Calculated properties

undercoordinated C site (one dangling bond, three bonds to Si) occupied by As instead of C near the interface of SiO2 on {0001}-oriented 4H-SiC, at a depth of 1.0 Å in 4H-SiC, measured from interface 2 between its C face (000-1) and SiO2 by HISS (remark: one site in one model; the same calculation in HSE06 missed its lab check) → (+1/0) charge transition level above the VBM of 4H-SiC 0.08 eV